{"compound": "trigonal Bi2Ge2Te5", "method": "r²SCAN+rVV10", "K0 [GPa]": 35}
{"compound": "AgTaWO6", "space_group": "R3", "method": "r2SCAN meta-GGA", "K0 [GPa]": 140}
{"compound": "NiCoTh2", "space_group": "Amm2, #38", "method": "r2SCAN meta-GGA", "K0 [GPa]": 102}
{"compound": "SnCuTa2As4", "space_group": "I-42m, #121", "method": "r2SCAN meta-GGA", "K0 [GPa]": 69}
{"compound": "BePrB", "space_group": "P63/mmc, #194", "method": "GGA-PBE", "K0 [GPa]": 92}
{"compound": "corundum-type V2O3", "method": "GGA-PBE", "K0 [GPa]": 210, "observed": "bulk modulus = 173.5 GPa"}
{"compound": "TlHgAs", "space_group": "Pnma, #62", "method": "r²SCAN+rVV10", "K0 [GPa]": 50}
{"compound": "ReWB4", "space_group": "P-6m2, #187", "method": "r2SCAN meta-GGA", "K0 [GPa]": 338}
{"compound": "SnCu2Tl2Se4", "space_group": "Ccce, #68", "system": "without spin polarization", "method": "r²SCAN+rVV10", "K0 [GPa]": 36}
{"compound": "RbP2N3S", "space_group": "Pma2, #28", "method": "r²SCAN+rVV10", "K0 [GPa]": 59}
{"compound": "CoFeNb2B2", "space_group": "Pmc21, #26", "method": "r2SCAN meta-GGA", "K0 [GPa]": 258}
{"compound": "ReCrCa2O6", "space_group": "Fm-3m, #225", "method": "r2SCAN meta-GGA", "K0 [GPa]": 194}
{"compound": "InNi2Y2", "space_group": "Cmmm, #65", "method": "GGA-PBE", "K0 [GPa]": 78}
{"compound": "TlSnF3", "space_group": "Pc", "method": "r²SCAN+rVV10", "K0 [GPa]": 22}
{"compound": "Re3V2B3", "space_group": "I4cm, #108", "method": "r2SCAN meta-GGA", "K0 [GPa]": 338}
{"compound": "Ni3MgK2O8", "space_group": "C2/m, #12", "method": "r²SCAN+rVV10", "K0 [GPa]": 94}